Simulation summary

| Formula | Space group | Case | Method | Calculated band gap [eV] |
|---|---|---|---|---|
| hexagonal H$_3$O$_3$Y(0001) | - | 5.2 Å slab | HSE06 | 5.38 |
| AgIrMoW(001) | Pmma, orthorhombic | 9.8 Å slab | HSE06 | 0.00 |
| GeKNO(100) | Pca2$_1$, orthorhombic | 5.7 Å slab | HSE06 | 3.37 |
| SrCa5O6 | C2/m | - | HSE06 | 5.19 |
| BaH$_4$Sb$_4$Sr$_3$ | P1, triclinic | - | PBEsol | 0.00 |
| As$_3$Fe$_2$Ge$_5$P$_5$Si$_3$ | P1, triclinic | - | HSE06 | 1.71 |
| Ta2VC2 | R-3m | (11-20) surface, 6.1 Å film | HISS+SOC | 0.00 |
| ZrAu2 | I4/mmm | (100) surface, 8.9 Å film | LDA | 0.00 |